{"compound": "amorphous SiO2 with 4.1 OH per nm²", "system": "reaction O-[C3H9Si]* + RuCpEt(CO)2 → O-Ru(C5H5)(CO)2* + [C3H9Si]Et (RuCpEt(CO)2 = dicarbonyl(cyclopentadienyl)(ethyl)ruthenium) at a full inhibitor layer of (dimethylamino)trimethylsilane (bound by SiMe3(NMe2) + H* → SiC3H9* + C2H7N; 2.8 per nm²), 1.45 nm² cell, gas at 10 Pa", "method": "transition-state theory on rev-vdW-DF2//r2SCAN+rVV10", "remark": "not checked against measurements; from a constrained structure, not a true saddle; one patch of a glass that a learned potential made; the final products' energy is unknown; the slab has a lower form; with estimated vibrations", "log10(net TOF / s⁻¹) at 150 °C, without competing reactions": -43.3, "log10(net TOF / s⁻¹) at 250 °C, without competing reactions": -35.3, "log10(net TOF / s⁻¹) at 350 °C, without competing reactions": -29.8}
{"compound": "*TiI₃ → *TiI₂ + *I on the Si/Ti-terminated Ti₅Si₃(0001) facet", "method": "optB88-vdW//rev-vdW-DF2", "remark": "this method puts whole depositions too far uphill; the program warned about an electronic state", "energy change of the surface reaction, each species adsorbed on its own [eV]": -0.53}
{"compound": "H₂O* on NiSi(010) (Ni/Si termination, cell with b < a < c)", "method": "optB88-vdW//rev-vdW-DF2", "remark": "the same calculation in rev-vdW-DF2 missed its lab check on binding energies", "harmonic free energy of adsorption at 10 Pa and 200 °C [eV]": 0.56, "harmonic free energy of adsorption at 10 Pa and 300 °C [eV]": 0.79, "harmonic free energy of adsorption at 10 Pa and 400 °C [eV]": 1.02}
{"compound": "amorphous In-Ga-O with In:Ga = 1:2", "system": "O atom (bonded to 2 In and 1 Ga; 3.16 Å from the defect) at an O vacancy holding one H (charge +1; as H on metal; the missing O was bonded to 2 In and 1 Ga; nearest metals Ga at 1.9 Å, In at 2.2 Å, In at 2.4 Å, Ga at 3.0 Å and Ga at 3.4 Å)", "method": "HSE06 on r2SCAN geometries", "remark": "such values missed their lab check; a learned potential made the glass; the sign means little, as η is near 1", "NQCC C_Q for ¹⁷O [MHz]": 5.77}